crystal & space group & system & theory & remark & result \\
\hline
baddeleyite (zirconium(IV) oxide) & - & Ge–Ga complex (Ge_Zr–Ga_Zr), charge 0, spin 1/2, about C1 symmetry & PBEsol on HSE06 geometries & a lower, rearranged state exists & total spin population on the Ga atoms -0.01 electrons; total spin population on the Ge atoms -0.01 electrons; total spin population on the O atoms 1.01 electrons; total spin population on the Zr atoms 0.00 electrons \\
(001)-oriented anatase TiO2 after surface hydroxylation (4.7 × 10¹⁴ terminal OH groups/cm²) & - & Ti atom (in C11H19O2Ti; bonded to 2 O and 5 C, and to O of the surface) of the adsorbed product of the step O-Ti(C5Me5)(OMe)2* + H2O → O-Ti(C5Me5)(OH)(OMe)* + MeOH (earlier: Ti(C5Me5)(OMe)3 binds at O-H and loses OMe as MeOH), coverage 0.78 per nm² & HSE06 ΔSCF on r²SCAN+rVV10 geometries & not checked against measurements; the real surface's full reconstruction is left out; the product may have lower forms; less sure for a transition metal in a compound & core-level Ti 2p3/2 binding-energy shift (relative to Ti bonded to 3 O and 5 C in gaseous Ti(C5Me5)(OMe)3) 0.99 eV \\
gallium zinc oxide (amorphous, 1 Ga per 1 Zn) & - & O atom (of a hydroxyl; neighbours Ga at 1.87 Å (which has 4 O), Zn at 2.04 Å (4 O); H at 0.967 Å; 0.97 Å from the defect) at an O vacancy holding two H (charge +2; as one H on metal and a hydroxyl; the missing O was bonded to 2 Ga and 1 Zn; nearest metals Zn at 1.7 Å, Ga at 1.8 Å, Ga at 3.0 Å, Ga at 3.1 Å and Ga at 3.6 Å) & HSE06 on r²SCAN geometries & such values missed their lab check; a learned potential made the glass; includes a lasting rearrangement of the glass; the sign means little, as η is near 1 & ¹⁷O QCC (C_Q) 7.19 MHz; electric-field-gradient (EFG) asymmetry η 0.86 \\
4H-carborundum & - & substitutional La on the C site (La_C), 4H polytype, hexagonal (h) C site, charge +3, La relaxed off the site & GGA-PBEsol & from a small supercell, whose images affect the defect strongly & La self-force constant along the softest principal axis 8.1 eV/Å²; on-site IFC of La (intermediate axis) 20.7 eV/Å²; on-site force constant of La along the stiffest direction 29.5 eV/Å² \\
bare rutile SnO2(110) & - & ordered monolayer of the carboxylic acid C5H10O2 (R-COOH → RCOO* + H*, R = butyl, H* on a surface anion), 2.33 molecules per nm², 1 per cell & rev-vdW-DF2 & not checked against measurements; sensitive to the slab's thickness & reaction energy per molecule relative to the uncoated surface and gas-phase molecules (negative = favorable) -2.82 eV; grafting energy per unit area from the vapour onto the ungrafted surface (negative = favourable) -6.6 eV/nm² \\
breaking of the Si-N bond in a cluster model of SiCN, Si(CH3)3-NHSiH3, on reaction with H2F3⁻ in the aqueous phase & - & 3 further explicit waters, etchant at 1 mol/L, direct path with no adduct & ωB97M-V/C-PCM//B3LYP-D4 & this method missed its lab check & free energy of the pre-reaction complex with respect to the isolated reactants at 25 °C 42.5 kJ mol⁻¹; Gibbs free energy of the transition state (Si–F formation, Si–N cleavage and H transfer) relative to the separated reactants at 25 °C 75.1 kJ mol⁻¹; ΔG of the product complex vs. separated reactants (25 °C) 12.4 kJ mol⁻¹ \\
Al2Sc & Fd-3m & free-standing 0.62 nm thick (110) film, 5 atomic layers, both faces Al-terminated, 300 K, current along [001] & PBEsol on rescaled r²SCAN geometries & not checked against measurements; functionals differ widely on its moments & G_ball/W 5.64 G₀/nm; ballistic conductance per unit area 0.703 ×10¹⁵ S/m²; ballistic G/A as a fraction of the bulk value 1.32; σ/σ_bulk (same constant τ) 1.05 \\
α-cristobalite SiO2(101) surface with 2.4 OSi(CH3)3 and 2.4 OH groups per nm² & - & O atom (in a molecule with no bond to the surface; bonded to H and O; donating an H bond to O; one of 2 alike) of intact adsorbed H2O2, coverage 0.61 per nm² & HSE06 ΔSCF on r²SCAN+rVV10 geometries & its lab check passed, but had no case like this; one of several forms of this termination; at best metastable, as a reacted form is lower; less sure, as electrons probably drifted into a level that the hole pulls down & BE(O 1s) relative to E_vac of the surface prior to adsorption (single-line experimental calibration) 538.54 eV; O 1s binding energy shift relative to the substrate peak 1.31 eV \\
adsorbed Pd monomer at a type-B step (triangular microfacet) on Al(111) & - & - & transition-state theory on PBEsol with r²SCAN+rVV10's prefactor & the same calculation in r2SCAN+rVV10 missed its lab check on barriers; the adatom is metastable, as it's lower once it enters or rearranges the surface; the prefactor is assumed, and may be tenfold off; only a scale, as the barrier is under 3 kT & exchange rate per path for step descent at 25 °C 5.7e+11 s⁻¹; exchange rate per path for step descent at 100 °C 7.2e+11 s⁻¹; exchange rate per path for step descent at 250 °C 9.4e+11 s⁻¹; exchange rate per path for step descent at 400 °C 1.1e+12 s⁻¹ \\
a 4-atom Mn cluster on bare WC(0001), ending in W & - & lowest form found, unreacted with the surface & GGA-PBEsol & the same calculation in r2SCAN+rVV10 missed its lab check & energy gain per atom on clustering of isolated adatoms (positive if clustering is favorable) 0.33 eV; energy required to detach a single atom from the cluster onto the bare surface as an isolated adatom 0.33 eV; cluster binding energy per atom with respect to atoms in vacuum (> 0 if bound) 3.83 eV; fragmentation energy into adsorbed clusters of 2 and 2 atoms 0.91 eV \\
HfO2 & Pca21 & Zr on Hf's site next to interstitial O, charge +1, spin 1/2, about C1 symmetry, nucleus: Zr with 8 O at 2.05 to 2.30 Å, part of the defect, 2.2 Å from the atom with the most spin & r²SCAN on HSE06 geometries & this charge is never the stable one; the isotropic part is numerically unsure by about 3 MHz; the electron may be partly the host's own; the isotropic part lacks core polarization; in a test radical the isotropic part was over 25% off the all-electron value & ⁹¹Zr isotropic hyperfine coupling constant 5.41 MHz \\
Si2Cl6 adsorbed on Ni-terminated δ-Ni2Si(100) (axes b < a < c) precovered with 3.8 CO per nm² & - & 1.05 nm² cell & optB88-vdW//rev-vdW-DF2 & the same calculation in rev-vdW-DF2 missed its lab check on clean surfaces; it binds differently on the clean surface & ΔΔE_ads vs. clean surface (positive = weaker binding) 0.29 eV \\